First-principles data

* gas-phase reaction Sn(hfac)2 + H2O → Sn(OH)(hfac) + Hhfac, hfac: hexafluoroacetylacetonato: transition-state theory on ωB97M(2)//PBE0-D3(BJ) (remark: not checked against measurements; the saddle lies below the separated products; the barrier from the reactants' complex may be much higher) log10 of the rate per molecule in s⁻¹ under 100 Pa of the co-reactant (200 °C) -2.7, log10 of the rate per molecule in s⁻¹ under 100 Pa of the co-reactant (300 °C) -1.9, log10 of the rate per molecule in s⁻¹ under 100 Pa of the co-reactant (400 °C) -1.3
* clean Cu(111), full inhibitor layer of 1,2-ethanedithiol (bound by ethanedithiol → C2H5S2* + ½ H2), 6.1 molecules per nm² in a 1.48 nm² surface cell: r2SCAN+rVV10 work function 4.55 eV
* clean β2(2×4) reconstruction of In₀.₅Ga₀.₅As(001), reaction 2 As (top layer) → As2(g) + a dimer vacancy (desorption of a group V dimer) at the two atoms of one dimer (bare As and bare As), one of the top dimers, in-plane cell area 2.75 nm²: RPBE//r2SCAN+rVV10 (remark: not checked against measurements; for the first to leave a perfect terrace; one random arrangement of the alloy) reaction energy (to the separated products) 2.25 eV
* amorphous Ga-Zn oxide (Ga:Zn = 1:5), Zn atom (neighbours O at 1.96, 2.01 and 2.06 Å; nearest metal Zn at 2.77 Å; 3.25 Å from the defect) with the most spin in its sphere at an O vacancy holding one H (charge 0; as H on metal; the missing O was bonded to 4 Zn; nearest metals Zn at 1.8 Å, Zn at 1.8 Å, Zn at 2.2 Å, Zn at 2.7 Å and Zn at 3.3 Å): HSE06 on r2SCAN geometries (remark: not checked against measurements; a learned potential made the glass; it may ionize in a larger cell; the isotropic part lacks core polarization; this form is never the stable one in HSE06) isotropic ⁶⁷Zn hyperfine coupling 409 MHz, principal ⁶⁷Zn hyperfine value (smallest in size) 397 MHz, principal ⁶⁷Zn hyperfine value (middle in size) 399 MHz, principal ⁶⁷Zn hyperfine value (largest in size) 431 MHz